Simulation summary

| Compound | Case | Theory | Remark | Isotropic ⁶⁹Ga hyperfine coupling a [MHz] | Axial ⁶⁹Ga hyperfine coupling b (A∥ = a + 2b) [MHz] |
|---|---|---|---|---|---|
| GaN | boron replacing gallium paired with a fluorine interstitial defect, charge 0, spin 1/2, about Cs symmetry, nucleus: Ga with 4 N at 1.90 to 1.96 Å, 4.41 Å from the atom with the most spin, mean of 2 alike | PBEsol on HSE06 geometries | the isotropic part lacks core polarization | 25.9 | 4.41 |